Calculated properties

formula & symmetry & system & functional & remark & result & observed \\
\hline
CsSbO(OH)4 & P-1, No. 2 & - & r²SCAN & - & mean atomic volume 12.5 Å³ per atom & - \\
SnO (stannous oxide) & Pca21, No. 29 & - & r2SCAN+rVV10 & without LO-TO splitting & maximum zone-center phonon frequency (no LO-TO splitting) 534 cm⁻¹ & - \\
ZnGa2TeSe3 & P1, No. 1 & absolute temperature 600 K & r2SCAN+rVV10 & - & κL along a in a single 100 nm grain 2.1 W/m·K; phonon thermal conductivity in the b direction inside one 100 nm grain 2.1 W/m·K; c-axis lattice thermal conductivity of a single 100 nm grain 2.6 W/m·K & - \\
trigonal kalsilite (KAlSiO4) & - & - & r²SCAN & - & high-frequency dielectric constant ε∞ 2.36; RI 1.54; birefringence magnitude 0.003; sub-gap reflectivity R 0.045; electronic dipole polarizability 7.49 Å³ per formula unit; wavenumber of the highest-lying longitudinal polar phonon 1130 cm⁻¹ & KAlSiO4 (kaliophilite): refractive index = 1.532 (at 589 nm, single tabulated index); KAlSiO4 (kalsilite, P63): size of the birefringence = 0.005 (at 589 nm) \\
BaMg2V2O8 & I41/acd, No. 142 & - & r²SCAN & - & rms displacement of O along c at 298 K 0.087 Å; √⟨u_⊥c²⟩ of O at 298 K 0.087 Å & - \\
diindium pentatelluride(I) & - & absolute temperature 600 K & r2SCAN+rVV10 & - & 100 × F_cubic/F_harmonic at classical thermal displacements 29; percentage of the inverse lifetime of heat-carrying phonons due to four-phonon collisions 19; coherences' conductivity κC as a percentage of total lattice thermal conductivity 14 & - \\
wurtzite boron nitride & - & p-type transport & HSE06 with spin–orbit coupling & - & S (600 K, doping 1e+18 cm⁻³) 631 uV/K; S (600 K, doping 1e+19 cm⁻³) 433 uV/K; S (600 K, doping 1e+20 cm⁻³) 240 uV/K; S (600 K, doping 1e+21 cm⁻³) 87 uV/K & - \\
Cu2CdSiSe4 & I-42m & - & r²SCAN & signs depend on the cell's orientation & piezo constant e14 -0.18 C m⁻²; piezo constant e36 -0.07 C m⁻² & - \\
BaBe2Si2O7 & Pmn21, No. 31 & - & r²SCAN & - & mean onsite force constant of the barium atoms 78 N/m; mean onsite force constant of the beryllium atoms 261 N/m; mean onsite force constant of the silicon atoms 768 N/m; mean onsite force constant of the oxygen atoms 339 N/m & - \\
ordered W0.25Mo0.75SeS & P3m1, No. 156 & absolute temperature 600 K & r2SCAN+rVV10 & - & 100 × F_cubic/F_harmonic at classical thermal displacements 17; percentage of the inverse lifetime of heat-carrying phonons due to four-phonon collisions 4; coherences' conductivity κC as a percentage of total lattice thermal conductivity 0.00 & - \\
BiSbS3 & Pnma & - & r2SCAN+rVV10 & - & Δa/a0 in percent at a ΔV/V0 of 1% 0.62; percentage b-axis strain at 1% volumetric strain 0.12; percentage change in lattice constant c for a volume change of 1% 0.25 & - \\
NbP2O7 (niobium(IV) pyrophosphate) & P21, No. 4 & absolute temperature 300 K & r²SCAN & - & lattice thermal conductivity 2.4 W/m·K; κ_lat without phonon-isotope scattering 2.4 W/m·K; lattice thermal conductivity at a crystallite size of 100 nm 1.9 W/m·K; thermal diffusivity due to phonons 1.3 mm²/s; CV 1.87 MJ/(m³ K); mode-heat-capacity-weighted average anharmonic linewidth as a percentage of frequency 2.2 & - \\
Ni2V2O7 (nickel(II) pyrovanadate) & C2/m, No. 12 & - & r2SCAN+U and HSE06 & - & high-frequency dielectric constant ε∞ 4.91; ionic permittivity 32.1; RI 2.22; birefringence magnitude 0.116; sub-gap reflectivity R 0.143; electronic dipole polarizability 17.5 Å³ per formula unit & - \\
ordered GeTe0.875Se0.125 & R3m, No. 160 & - & r2SCAN+rVV10 and r2SCAN & - & electron Fröhlich coupling constant 0.189; polaronic binding energy of a conduction electron 3.6 meV; electron-polaron mass m_pol 0.15 m0; hole Fröhlich coupling constant 0.193; h⁺ polaron binding energy 3.6 meV; effective mass of the hole polaron 0.18 m0 & - \\
CuMnHfS4 & Imma, No. 74 & - & r²SCAN & - & Cu RMS displacement per axis at 0 K 0.049 Å; Mn RMS displacement per axis at 0 K 0.047 Å; Hf RMS displacement per axis at 0 K 0.036 Å; S RMS displacement per axis at 0 K 0.050 Å & - \\
Ca2Pt3ZnSi4 & P-4m2, No. 115 & - & PBEsol with spin–orbit coupling & - & ωp (E ∥ a) 5.5 eV; Drude plasma energy ħω_p in the c direction 3.5 eV & - \\